First-principles data

compound  symmetry  functional  resistivity times mean free path along worst axis [×10⁻¹⁶ Ω m²]
CaPtSn  Pnma, no. 62  r2SCAN  32.7